Simulation summary

| Compound | Case | Theory | Remark | Mo Bader charge (ground state) [e] | Mo Bader charge (core-hole state, incl. hole charge) [e] |
|---|---|---|---|---|---|
| Mo(110)-(2×1) with 0.5 ML of O in threefold hollow sites | surface Mo atom (bonded to 2 O and 10 Mo, and to O and C of the adsorbate; 1.0 Å below the adsorbate-free surface's top heavy atom) beside intact adsorbed Mo(CO)6, adsorbed at an areal density of 0.89/nm² | r2SCAN on r2SCAN+rVV10 geometries | at best metastable, as a reacted form is lower | 0.84 | 0.38 |